DFT results

| formula | case | theory | remark | result |
|---|---|---|---|---|
| beryllium-doped ZrO₂ in the polar Pca2_1 phase, Be on 3.12% of cation sites with compensating V_O on 1.56% of O sites | (111) film at +2% biaxial strain, one quasi-random Zr31BeO63 cell, uniform polarization reversal with oxygen crossing the cation planes, through Pbcm | LDA | not checked against measurements | switching barrier E_b 163.6 meV per formula unit; relative energy of the reversed state (initial state = 0, dopants not redistributed) 16.9 meV per formula unit; spontaneous polarization P_s (half the switched charge along c) 75.6 μC cm⁻² |
| wurtzite AlN alloyed with Ca and Ti at 8.33% and 8.33% of the cation sites, respectively | (0001) film at -3% biaxial strain, one quasi-random Al40Ca4Ti4N48 cell, lowest unconstrained path found for polarization reversal in 48 formula units | r²SCAN | not checked against measurements | switching barrier E_b 85.0 meV per formula unit |
| S-substituted polar orthorhombic ZrO₂ (Pca2_1) with S on 3.12% of the anion sites | stress-free, Zr32O62S2 cell, uniform polarization reversal with the polar and spacer layers swapping roles | HSE06 on r2SCAN+rVV10 geometries | not checked against measurements | switching barrier E_b 66.1 meV per formula unit |
| polar orthorhombic (Pca21) HfO2 with uncompensated vacancies on 3.12% of the O sites | (001) film at +2% biaxial strain, Hf32O62 cell, uniform polarization reversal with oxygen crossing the cation planes, through Pbcm | LDA | not checked against measurements | switching barrier E_b 122.9 meV per formula unit; relative energy of the reversed state (initial state = 0, dopants not redistributed) 0.0 meV per formula unit; spontaneous polarization P_s (half the switched charge along c) 66.4 μC cm⁻² |